First-principles data

B2GP-PLYP-D3(BJ)//ωB97X-D3(BJ) gives the gas-phase DEA reaction SnCl$_2$(AsH$_3$) + e⁻ → SnCl(AsH$_3$) + Cl⁻ (remark: not checked against measurements) a 0 K thermochemical limit for the reaction of 0.44 eV. transition-state theory on r²SCAN+rVV10 gives MoO2Cl2 adsorbed on a full inhibitor layer of methanesulfonic acid (bound by MeSO3H → CH3SO3* + ½ H2; 5.9 per nm²), less one molecule per cell, on bare molybdenum(110) (simulation cell cross-section 1.54 nm²) (remark: not checked against measurements; the reference layer relaxed to a lower form; with estimated vibrations) an Arrhenius activation energy of molecular desorption at 400 °C of 1.23 eV, a log10 of the attempt frequency for molecular desorption in s⁻¹ at 400 °C of 18.2, a log10 of the molecular desorption rate constant in s⁻¹ at 250 °C of 6.3, a log10 of the molecular desorption rate constant in s⁻¹ at 400 °C of 9.0 and a log10 of the molecular desorption rate constant in s⁻¹ at 550 °C of 10.6.